Compound & Symmetry & System & Method & Remark & Result \\
\hline
amorphous InGaZnO4 (a-InGaZnO4) & - & Ga atom (with a share of the trapped electrons; neighbours O at 1.88, 1.95 and 2.03 Å; nearest metal Zn at 2.51 Å; 1.62 Å from the defect) at an O vacancy with one H 2.1 Å away (charge -1; as H on metal; the missing O was bonded to 1 Ga and 2 Zn; the metals nearest to the vacant site are Zn at 1.4 Å, Ga at 1.6 Å, Zn at 2.8 Å, Zn at 3.4 Å and Zn at 3.6 Å) & HSE06 ΔSCF on r2SCAN geometries & not checked against measurements; a learned potential made the glass; metals trap two of the electrons, and in HSE06 such forms are almost never as stable as charge +1; without the cell's charged background, about 0.2 eV higher per unit of positive charge & Ga 2p binding energy relative to the average for gallium in the defect-free film -0.79 eV \\
amorphous Ga2O3 (a-Ga2O3) & - & Ga atom (with a share of the trapped electrons; neighbours O at 1.90, 1.93 and 1.96 Å; nearest metal Ga at 2.43 Å; 1.86 Å from the defect) at an O vacancy holding one H (charge -1; as H on metal; the missing O was bonded to 3 Ga; nearest metals Ga at 1.9 Å, Ga at 1.9 Å, Ga at 2.0 Å, Ga at 2.6 Å and Ga at 3.2 Å) & r2SCAN ΔSCF & not checked against measurements; a learned potential made the glass; metals trap two of the electrons; without the cell's charged background, about 0.2 eV higher per unit of positive charge & Ga 2p binding energy relative to the average for gallium in the defect-free film -0.44 eV \\
SiO2/GaN stack with interfaces on the polar GaN faces & - & Ga atom (bonded to 1 F at 1.78 Å and 3 N at 1.93 to 1.95 Å; bonded to the added F; 0.8 Å into the GaN from the interface at the Ga face (0001) of GaN) at a Ga dangling bond (backed by three N) with added F (charge 0; at the interface at the Ga face (0001) of GaN) in a stack & r2SCAN ΔSCF on HSE06 geometries & atoms' shifts narrowly missed their lab check; one small model of the interface & Ga 2p chemical shift relative to the same atom in the absence of the defect 0.41 eV \\
Ga-Zn-O in the amorphous phase (Ga:Zn at. ratio 5:1) & - & Ga atom (with a share of the trapped electrons; neighbours O at 1.90, 1.94 and 1.95 Å; H at 2.07 Å; nearest metal Ga at 2.57 Å; 1.61 Å from the defect) at an O vacancy holding one H (charge -1; as H on metal; the missing O was bonded to 3 Ga; nearest metals Ga at 1.6 Å, Ga at 1.7 Å, Ga at 2.2 Å, Ga at 3.2 Å and Ga at 3.3 Å) & r2SCAN ΔSCF & not checked against measurements; a learned potential made the glass; metals trap two of the electrons; without the cell's charged background, about 0.2 eV higher per unit of positive charge & Ga 2p binding energy relative to the average for gallium in the defect-free film -0.33 eV \\
In-Ga-O in the amorphous phase (In:Ga at. ratio 1:2) & - & Ga atom (neighbours O at 1.79, 1.85, 1.86 and 1.99 Å; nearest metal Ga at 2.84 Å; 2.8 Å from the defect) at an O vacancy (charge +2; the missing O was bonded to 3 Ga; nearest metals Ga at 1.8 Å, Ga at 2.1 Å, Ga at 2.8 Å, In at 3.1 Å and Ga at 3.5 Å) & r2SCAN ΔSCF & not checked against measurements; a learned potential made the glass; without the cell's charged background, about 0.2 eV higher per unit of positive charge & Ga 2p binding energy relative to the average for gallium in the defect-free film 0.01 eV \\
wurtzite AlN & P63mc & Ga on Al's site next to Si on Al's site, charge +1, atom: Ga with 4 N at 1.93 to 2.00 Å, part of the defect & PBEsol ΔSCF on r2SCAN geometries & such values missed their lab check, which had only other elements & Ga 2p binding energy minus that of gallium substituting for aluminum in charge state 0 0.59 eV \\
In-Ga-O in the amorphous phase (In:Ga at. ratio 1:1) & - & Ga atom (neighbours O at 1.84, 2.00, 2.00 and 2.05 Å; H at 1.64 Å; nearest metal In at 3.29 Å; 1.64 Å from the defect) at an O vacancy with one H 3.3 Å away (charge -1; as H on metal; the missing O was bonded to 1 In and 2 Ga; the metals nearest to the vacant site are In at 1.5 Å, Ga at 1.7 Å, Ga at 2.7 Å, Ga at 3.5 Å and In at 3.7 Å) & LAK ΔSCF on r2SCAN geometries & not checked against measurements; a learned potential made the glass; metals trap two of the electrons, and in HSE06 such forms are almost never as stable as charge +1; without the cell's charged background, about 0.2 eV higher per unit of positive charge & Ga 2p binding energy relative to the average for gallium in the defect-free film 0.14 eV \\
Al2O3 on (0001)-oriented Al0.25Ga0.75N & - & Ga atom (bonded to 3 N at 1.99 to 2.12 Å and 1 Al at 2.76 Å; 1.8 Å from the defect's centre; 3.3 Å into the Al0.25Ga0.75N from the interface at the Ga face (0001) of Al0.25Ga0.75N) at an N vacancy (charge -1; 4.0 Å into the Al0.25Ga0.75N from the interface at the Ga face (0001) of Al0.25Ga0.75N) in a stack & HSE06 ΔSCF & atoms' shifts narrowly missed their lab check; one small model of the interface; the glass has partly ordered & Ga 2p chemical shift relative to the same atom in the absence of the defect -1.14 eV \\
In-Ga-O in the amorphous phase (In:Ga at. ratio 2:1) & - & Ga atom (neighbours O at 1.84, 1.86, 1.86 and 1.89 Å; nearest metal Ga at 3.02 Å), no defects, quench #8 & r2SCAN ΔSCF & not checked against measurements; a learned potential made the glass & Ga 2p binding energy relative to the average for gallium in the defect-free film 0.14 eV \\
amorphous In-Ga-Zn oxide (In:Ga:Zn = 3:2:1) & - & Ga atom (neighbours O at 1.87, 1.88, 1.90, 1.91 and 2.15 Å; nearest metal Zn at 3.02 Å), defect-free, quenched sample 6 & LAK ΔSCF on r2SCAN geometries & not checked against measurements; a learned potential made the glass & Ga 2p binding energy relative to the average for gallium in the defect-free film -0.11 eV \\
amorphous Ga-Zn oxide (Ga:Zn = 1:2) & - & Ga atom (with a share of the trapped electrons; neighbours O at 1.89, 1.93 and 1.96 Å; nearest metal Ga at 2.52 Å; 1.64 Å from the defect) at an O vacancy with one H 2.8 Å away (charge -1; as H on metal; the missing O was bonded to 3 Ga; the metals nearest to the vacant site are Ga at 1.5 Å, Ga at 1.6 Å, Ga at 2.5 Å, Zn at 3.3 Å and Zn at 3.7 Å) & LAK ΔSCF on r2SCAN geometries & not checked against measurements; a learned potential made the glass; metals trap two of the electrons, and in HSE06 such forms are almost never as stable as charge +1; without the cell's charged background, about 0.2 eV higher per unit of positive charge & Ga 2p binding energy relative to the average for gallium in the defect-free film -0.20 eV \\
4H-CSi & - & complex formed by a Ga substitutional on Si and a vanadium substitutional on Si, 4H polytype, charge 0, on the Si site with 4 C at 1.89 to 1.90 Å and the Si site with 4 C at 1.88 to 1.89 Å, atom: Ga with 4 C at 1.98 to 2.05 Å, part of the defect & r2SCAN ΔSCF & such values missed their lab check, which had only other elements & Ga 2p binding energy minus that of gallium substituting for silicon in charge state -1 0.59 eV; Ga 2p BE shift due to initial-state effects, relative to the Ga-on-Si defect at q = -1 0.64 eV; final-state contribution to the Ga 2p core-level shift relative to Ga on the Si site in charge state -1 -0.05 eV \\
amorphous phase of In-Ga-Zn-O with 1:3:2 cation stoichiometry & - & random atom, undefected & LAK ΔSCF on r2SCAN geometries & not checked against measurements; a learned potential made the glass & average Ga 2p binding energy shift of 16 sites with respect to the Ga average in the defect-free film -0.05 eV; Ga 2p binding energy minus its mean over Ga atoms in the defect-free film, lowest of 16 sites -0.56 eV; highest Ga 2p core-level shift among 16 sites, relative to the mean Ga 2p binding energy of the defect-free film 0.33 eV; 1-sigma scatter of the gallium 2p core-electron binding energy shift (ΔCEBE) across 16 sites 0.22 eV; mean shift in Ga 2p core-electron binding energy (ΔCEBE) across the 13 sites whose first coordination shell is 4 O, measured from the Ga average in the defect-free film -0.04 eV; mean shift in Ga 2p core-electron binding energy (ΔCEBE) across the 3 sites whose first coordination shell is 5 O, measured from the Ga average in the defect-free film -0.07 eV \\
amorphous In-Ga oxide (In:Ga = 1:5) & - & Ga atom (neighbours O at 1.88, 1.91, 1.95, 1.98 and 2.03 Å; nearest metal In at 3.05 Å; 2.95 Å from the defect) at interstitial H (charge +1; as a hydroxyl; nearest metals Ga at 2.4 Å, Ga at 2.5 Å, Ga at 2.9 Å, In at 3.0 Å and Ga at 3.1 Å) & r2SCAN ΔSCF & not checked against measurements; a learned potential made the glass; includes a lasting rearrangement of the glass; without the cell's charged background, about 0.2 eV higher per unit of positive charge & Ga 2p binding energy relative to the average for gallium in the defect-free film -0.31 eV \\
baddeleyite (O2Zr) & - & complex formed by a Ga substitutional on Zr and a Ga substitutional on Zr (GaZr–GaZr), charge -2, atom: Ga with 6 O at 1.94 to 2.32 Å, part of the defect & HSE06 ΔSCF on r2SCAN geometries & such values missed their lab check, which had only other elements & Ga 2p binding energy minus that of gallium substituting for zirconium in charge state -1 -0.32 eV \\
GaAs (gallium arsenide) & - & complex formed by a C substitutional on As and Li in an interstitial position (C_{As}–Li_{i}), charge 0, atom: Ga with 1 C at 2.10 Å, 3 As at 2.48 to 2.59 Å and 1 Li at 2.62 Å, 2.1 Å from the defect & HSE06 ΔSCF on r2SCAN geometries & such values missed their lab check, which had only other elements; one k-point can split like atoms by about 0.3 eV & Ga 2p BE shift vs. pristine crystal 0.04 eV \\
a-Al2O3/a-InGa3Zn2O8 stack & - & Ga atom (bonded to 3 O at 2.00 to 2.21 Å; 1.8 Å from the defect's centre; 0.9 Å into the amorphous Al2O3 from the interface) at an O vacancy (charge 0; 1.9 Å into the amorphous Al2O3 from the interface) in a stack & HSE06 ΔSCF & atoms' shifts narrowly missed their lab check; one small model of the interface & Ga 2p chemical shift relative to the same atom in the absence of the defect -0.93 eV \\
Al0.25Ga0.75As grown pseudomorphically on GaAs(001) & - & Ga atom (bonded to 4 As at 2.44 to 2.49 Å; 2.5 Å from the defect's centre; 6.3 Å into the Al0.25Ga0.75As from the interface) at interstitial H (charge -1; 4.8 Å into the Al0.25Ga0.75As from the interface) in a stack & HSE06 ΔSCF & atoms' shifts narrowly missed their lab check; one small model of the interface; the alloy is an ordered stand-in; includes this model's interface dipole & Ga 2p CLS vs. the mean BE in the defect-free GaAs interior -0.33 eV \\
amorphous phase of In-Ga-Zn-O with 2:1:3 cation stoichiometry & - & Ga atom (neighbours O at 1.82, 1.84, 1.86 and 1.89 Å; nearest metal Zn at 2.94 Å), no defects, quench #3 & r2SCAN ΔSCF & not checked against measurements; a learned potential made the glass & Ga 2p binding energy relative to the average for gallium in the defect-free film 0.32 eV \\
amorphous phase of In-Ga-Zn-O with 1:2:1 cation stoichiometry & - & Ga atom (with a share of the trapped electrons; neighbours O at 1.90, 1.93, 2.12 and 2.31 Å; nearest metal Ga at 2.70 Å; 1.53 Å from the defect) at an O vacancy (charge 0; the missing O was bonded to 1 In and 2 Ga; nearest metals Ga at 1.5 Å, Ga at 1.6 Å, In at 2.3 Å, Zn at 2.9 Å and Zn at 2.9 Å) & HSE06 ΔSCF on r2SCAN geometries & not checked against measurements; a learned potential made the glass & Ga 2p binding energy relative to the average for gallium in the defect-free film -0.34 eV \\
Ga-Zn-O in the amorphous phase (Ga:Zn at. ratio 1:1) & - & Ga atom (neighbours O at 1.81, 1.83 and 1.88 Å; H at 1.60 Å; nearest metal Zn at 2.89 Å; 1.53 Å from the defect) at an O vacancy holding two H (charge +2; as one H on metal and a hydroxyl; the missing O was bonded to 2 Ga and 1 Zn; nearest metals Ga at 1.5 Å, Zn at 2.4 Å, Ga at 2.5 Å, Zn at 3.1 Å and Zn at 3.3 Å) & HSE06 ΔSCF on r2SCAN geometries & not checked against measurements; a learned potential made the glass; without the cell's charged background, about 0.2 eV higher per unit of positive charge & Ga 2p binding energy relative to the average for gallium in the defect-free film 0.31 eV \\
alpha-quartz O2Si & No. 154 & complex formed by a Ga substitutional on Si and Na in an interstitial position (Ga_{Si}–Na_{i}), charge 0, atom: Ga with 4 O at 1.78 to 1.85 Å, part of the defect & PBEsol ΔSCF on r2SCAN geometries & such values missed their lab check, which had only other elements & Ga 2p binding energy minus that of gallium substituting for silicon in charge state -1 1.22 eV \\
Ga-Zn-O in the amorphous phase (Ga:Zn at. ratio 2:1) & - & Ga atom (neighbours O at 1.80, 1.86, 1.87 and 1.89 Å; nearest metal Ga at 3.02 Å), no defects, quench #6 & HSE06 ΔSCF on r2SCAN geometries & not checked against measurements; a learned potential made the glass & Ga 2p binding energy relative to the average for gallium in the defect-free film 0.09 eV \\
CuAu-type In0.5Ga0.5As & - & Cd substitutional on Ga (CdGa), In and Ga in alternate (001) planes (the real alloy is mostly random), charge -1, atom: Ga with 4 As at 2.42 to 2.49 Å, 4.2 Å from the defect & PBEsol ΔSCF on r2SCAN geometries & such values missed their lab check, which had only other elements; one k-point can split like atoms by about 0.3 eV & Ga 2p BE shift vs. pristine crystal -0.26 eV \\